Simulation summary

Q: What does r2SCAN give for interstitial Ti at the Frank partial of interstitial type in Si (Fd-3m) (Burgers vector 1/3⟨111⟩, line along ⟨110⟩, fault plane (111), core structure: 5/7 ring, with every atom fourfold, one defect per 15.4 Å of line) (remark: this method missed its lab check)?
A: The binding energy to the dislocation (positive if they attract, charge +1) is 0.61 eV and the binding energy to the dislocation (positive if they attract, charge 0) is 0.97 eV.

Task: estimate the HSE06 on r2SCAN geometries result for As-core undissociated 60° dislocation with Mg on the Ga site, in GaAs (F-43m, #216) (Burgers vector 1/2⟨110⟩, line along ⟨110⟩, glide plane (111), core structure: glide set, with a 5/7 ring and a single period, one defect per 16.0 Å of line) (remark: the same calculation in r2SCAN missed its lab check in Si; includes the potential of a charged line, which depends on the cell).
Answer: binding energy to the dislocation (positive if they attract, charge -1) 0.71 eV

Q: What does HSE06 on r2SCAN geometries give for N_C at a 30° C-core Shockley partial on the (0001) basal plane of SiC (P63mc, #186) (4H polytype, Burgers vector 1/3⟨1-100⟩, line along ⟨11-20⟩, glide plane (0001), core structure: glide set, with its core atoms paired along the line, one defect per 12.3 Å of line) (remark: the same calculation in r2SCAN missed its lab check in Si)?
A: The binding energy to the dislocation (positive if they attract, Fermi level 0.46 eV above the valence band) is 0.43 eV and the binding energy to the dislocation (positive if they attract, Fermi level 2.39 eV above the valence band) is 2.80 eV.